Simulation summary

Co2 Fe1 Ni2(1 1 0) (No. 107), 5.2 Å film by HSE06 => total magnetic moment per atom 1.7 μB/atom
Cu1 Mn2 Rh9 (No. 123), neutral Mn on the Cu site, 48-atom cell by r2SCAN => density of states N(E) averaged over approximately E_F ± 0.4 eV 1.235 states/eV per atom, spin polarization near the Fermi level 33.24 %, highest spin moment of any atom 3.867 μB
lanthanum fluoride selenide(112̄0) (No. 194), 4.2 Å film by HSE06 => ionization potential (IP) 6.5 eV
C1 Hf1 N1 Zr1 (No. 99), neutral Zr on the Hf site (next to 1 C and 5 N), 48-atom cell, from the pure elements by r2SCAN => formation enthalpy -0.1 eV
Rb2NaTiF6 (Fm-3m), Cl substituting for F, 1 in 24 by WC (remark: doubtful: it includes the strain energy of another functional's geometry) => substitution energy 2.4 eV
Co3 Ir1 Si2 (No. 26) by r2SCAN (remark: doubtful: it includes the strain energy of another functional's geometry) => ΔE_f -0.4 eV per atom
Ba2 P1(0 0 1) (No. 227), 13.1 Å film by HSE06 => work function Φ 2.3 eV
Ag1 Au2 Cu1 In1(112̄0) (No. 160), 8.9 Å film by r²SCAN+SOC (remark: doubtful: it includes the strain energy of another functional's geometry) => surface formation energy 0.6 J/m²
Al2 C1(112̄0) (No. 194), 9.3 Å film by PET-OMAD-S (machine-learned potential) => surface formation energy 1.7 J/m²
Ir4 Si1 Zn3 (No. 139), neutral Ir on the Zn site (14-fold site), 32-atom cell by r2SCAN => density of states N(E) averaged over approximately E_F ± 0.4 eV 0.304 states/eV per atom
Rb1 Te1 (No. 189), substitutional Bi impurity at the Te site (site 2 of 2), 1 in 18 by r2SCAN => unit-cell edge length a 10.08 Å, unit-cell edge length c 6.634 Å, mean nearest-neighbor distance d_NN of the dopant site 2.961 Å, change in cell volume per atom 0.512 %
O4 V1 W1(1 0 0) (No. 31), 7.0 Å film by HSE06 => total magnetic moment per atom 0.4 μB/atom